| compound | space group | functional | atomic volume [Å³/atom] |
|---|---|---|---|
| cubic PtSi$_2$ | Fm$\bar{3}$m | HISS | 15.6 |